[transition-state theory on optB88-vdW//r2SCAN+rVV10 (no better than guessing on published processes)] clean (111) surface of copper in comparison with amorphous HfO2 bearing 6.7 OH per square nanometer, initial uptake of (cyclopentadienyl)tris(dimethylamido)hafnium after the inhibitor pyrrole (100 Pa; a full layer wherever it stays), precursor gas at 10 Pa (remark: r2SCAN+rVV10 missed its lab check on sticking probabilities; first steps on ideal surfaces, not a film's selectivity; one patch of a glass that a learned potential made; this approach missed its lab check on selectivity; uptake on Cu(111) is rough; uptake on HfO2 is rough): log10 of the uptake rate on Cu(111) over that on HfO2 (150 °C) = -0.1